{"formula": "low quartz (SiO2)", "case": "fluorine–nitrogen defect pair (F_{i}–N_{O}), charge -1, C1 symmetry, local vibrational mode: the only one, an asymmetric Si-N-Si stretch, in a phonon gap", "xc": "r²SCAN", "remark": "its lab check passed, but had no case like this", "Δω_harm (¹⁴N → ¹⁵N at the defect N) [cm-1]": -20.9}
{"formula": "amorphous InGaZnO4 (cooled at 270 K/ps)", "case": "O atom (bonded to 2 In and 2 Ga; 2.81 Å from the defect) at interstitial H (charge +1; as a hydroxyl; nearest metals Zn at 2.5 Å, In at 2.8 Å, In at 2.8 Å, Ga at 3.0 Å and In at 3.1 Å)", "xc": "r²SCAN", "remark": "such values missed their lab check; a learned potential made the glass", "¹⁷O quadrupole coupling constant (C_Q) [MHz]": 3.33, "η_Q": 0.56}
{"formula": "Ru (0001), bare", "case": "dicarbonyl(cyclopentadienyl)(ethyl)ruthenium adsorbed on a full inhibitor layer of aniline (bound by aniline → C6H6N* + ½ H2; 1.9 per nm²), 1.57 nm² surface unit cell", "xc": "rev-vdW-DF2//r²SCAN+rVV10", "remark": "not checked against measurements", "E_ads of the molecule (negative = bound) [eV]": -1.49}
{"formula": "a-HfO2 (6.7 OH/nm²)", "case": "tetrakis(dimethylamido)hafnium adsorbed on a full inhibitor layer of ethanethiol (bound by EtSH + OH* → C2H5S* + H2O; 3.3 per nm²), less one molecule per cell,, 1.19 nm² surface unit cell", "xc": "transition-state theory on HSE06-D3(BJ)//r²SCAN+rVV10", "remark": "not checked against measurements; one patch of a glass that a learned potential made; with estimated vibrations", "Arrhenius activation energy of molecular desorption at 250 °C [eV]": 1.35, "log10 k_des (k_des in s⁻¹) for desorption of the intact molecule at 150 °C": 3.0, "log10 k_des (k_des in s⁻¹) for desorption of the intact molecule at 250 °C": 6.1, "log10 k_des (k_des in s⁻¹) for desorption of the intact molecule at 350 °C": 8.2}
{"formula": "corundum (Al2O3)", "case": "substitutional arsenic on the aluminum site (As_{Al}), charge +1, spin 1/2, about C3 symmetry, nucleus: Al with 6 O at 1.83 to 2.02 Å, 2.73 Å from the atom with the most spin", "xc": "DD-PBE0 on HSE06 geometries", "remark": "this charge is never the stable one; the isotropic part lacks core polarization", "²⁷Al isotropic hyperfine coupling constant [MHz]": -2.75, "²⁷Al dipolar hyperfine coupling b (A_∥ = a_iso + 2b) [MHz]": 0.55}